compound & symmetry & functional & volume [Å³ per atom] \\
\hline
Al2In3N5 & Imm2 & DFT (r2SCAN) & 13.3 \\